Simulation summary

monoclinic Na2Y2UTe6 (space group C2/m, No. 12) | r2SCAN+rVV10 | nearest neighbours (U–Te) 3.07 Å | nearest neighbours (Y–Te) 3.08 Å | nearest neighbours (Na–Te) 3.20 Å